Computed values

In3Ga3S2Se4 [Cm] by rev-vdW-DF2 → formation energy -0.5 eV per atom
Al2AsSb [P-4m2], neutral Al vacancy, 32-atom cell, from the pure elements by PBE+D3(BJ) (remark: doubtful: it includes the strain energy of another functional's geometry) → formation energy 2.7 eV
WSTe [No. 160], sheet, 2 monolayers by rVV10 (remark: doubtful) → work function 3.1 eV
Ge3SSeTe [P3m1] by rev-vdW-DF2 → volume 24 Å³ per atom